Computed values

LaRu2In2B in P4/mmm, no. 123 by PBEsol+DMFT → long-time d-shell moment in the paramagnet (maximum over sites) 0.092 μB, max. instantaneous d moment 1.485 μB, effective mass enhancement 1.110
Fe7Pd9 in I4/mmm, no. 139 by PBEsol+DMFT (remark: not the ground state) → long-time d-shell moment in the paramagnet (maximum over sites) 2.839 μB, max. instantaneous d moment 2.972 μB